Simulation summary

Mn on the Sc sublattice at the Σ5 (310)[001] symmetric tilt GB of Cu3Au-type Al₃Sc, one impurity atom per 1.06 nm²
functional: RPBE
remark: not checked against measurements
E_seg,min (from a substitutional site in bulk Al₃Sc, negative if bound): -0.35 eV

reaction Rh(C2H4)2(acac)* → Rh(C2H4)(acac)* + C2H4* on Rh(111), acac: acetylacetonate
functional: r2SCAN+rVV10//rev-vdW-DF2
remark: the same calculation in rev-vdW-DF2 missed its lab check; it probably has a faster way to split; DFT didn't follow the whole path; the slab's lower magnetic state isn't used
barrier height from the adsorbed reactant to the transition state: 0.44 eV
transition-state level on the energy profile, with the gas-phase reactant as zero: -2.67 eV

amorphous InGaZnO₄, O atom (bonded to 2 Ga and 1 Zn; 3.69 Å from the defect) at interstitial H (charge -1; as a hydroxyl; nearest metals Ga at 2.6 Å, Zn at 2.6 Å, Zn at 2.7 Å, In at 3.0 Å and Ga at 3.2 Å)
functional: HSE06 on r2SCAN geometries
remark: such values missed their lab check; a learned potential made the glass; it may ionize in a larger cell; metals trap two of the electrons, and in HSE06 such forms are almost never as stable as charge +1; includes a lasting rearrangement of the glass
nuclear quadrupole coupling constant C_Q of ¹⁷O: 5.15 MHz

reaction Cu(acac)2* → Cu(CH3C(O)CHC(CH2)O)(acac)* + H* on Al-terminated θ-CuAl2(001), acac: acetylacetonate
functional: harmonic transition-state theory on RPBE//rev-vdW-DF2
remark: the surface itself rearranges; a bond is so stretched that an adsorbate may be little more than its pieces; it probably has a faster way to split
log10 of the reverse rate coefficient in s⁻¹ per surface site at 300 °C, for unit coverages of the reacting species: 4.3